Compound	Space group	System	Method	Remark	Result
Y₈As₄PSe₃	R3̄m	-	r2SCAN+rVV10	-	density of states within about 0.4 eV of the Fermi level 0.281 states/eV per atom
La₂Pt₅Zn₅	Pmmm	neutral vacant La site (next to 6 Pt and 12 Zn), calculated in a cell of 24 atoms	DFT-r2SCAN	-	density of states within about 0.4 eV of the Fermi level 0.393 states/eV per atom
WPt₉In₂	P4/mmm	Pd at the Pt position (site 3 of 4), site fraction 1/18	DFT-HSE06	-	density of states within about 0.4 eV of the Fermi level 0.331 states/eV per atom
Ag3TeS3	P21/m	neutral Te-on-Ag antisite (5-fold site), 28-atom cell	mBEEF	-	density of states within about 0.4 eV of the Fermi level 0.329 states/eV per atom
Mg₂Au₃Bi	P4/mmm	As at the Bi position, site fraction 1/4	MS1	-	density of states within about 0.4 eV of the Fermi level 0.365 states/eV per atom
Ta3NbCo12	P-6m2	neutral Ta-on-Co antisite (next to 8 Co, 1 Nb and 3 Ta), 48-atom cell	OFR2	-	density of states within about 0.4 eV of the Fermi level 0.942 states/eV per atom
CuSbSnS₄	Imma	neutral native Cu interstitial, calculated in a cell of 28 atoms	rMS-RPBEl	-	density of states within about 0.4 eV of the Fermi level 0.197 states/eV per atom
Ti₆GaSi	P6̄m2	-	DFT-HSE06	-	density of states within about 0.4 eV of the Fermi level 0.535 states/eV per atom
Ag₂CuAl₂	Imm2	neutral Cu antisite on the Ag site (next to 6 Ag, 2 Al and 4 Cu), calculated in a cell of 35 atoms	DFT-PBEsol	-	density of states within about 0.4 eV of the Fermi level 0.307 states/eV per atom
Pt4AuZn10	C2/m	-	r2SCAN+SOC	-	density of states within about 0.4 eV of the Fermi level 0.304 states/eV per atom
La₂CoCuC	P4/mmm	Ag at the Cu position, site fraction 1/6	WC	-	density of states within about 0.4 eV of the Fermi level 0.634 states/eV per atom
Ti₃Fe₈Al	P3m1	-	rMS-RPBEl	doubtful	density of states within about 0.4 eV of the Fermi level 0.733 states/eV per atom; spin polarisation near the Fermi level -6.31 %; largest spin moment on one atom 2.129 μB
AuCu₆In	P6̄m2	neutral vacant Cu site (site 1 of 2), calculated in a cell of 24 atoms	SCAN+rVV10	-	density of states within about 0.4 eV of the Fermi level 0.284 states/eV per atom
Ca₅AuZn₄	P4/mmm	neutral vacant Zn site (site 1 of 2), calculated in a cell of 40 atoms	DFT-r2SCAN	-	density of states within about 0.4 eV of the Fermi level 0.641 states/eV per atom
SrAuZn2Ga	I4mm	neutral Au-on-Zn antisite, 25-atom cell	DFT-r2SCAN	-	density of states within about 0.4 eV of the Fermi level 0.429 states/eV per atom
Al₆As₅Se	C2/m	-	DFT-HSE06	-	density of states within about 0.4 eV of the Fermi level 0.173 states/eV per atom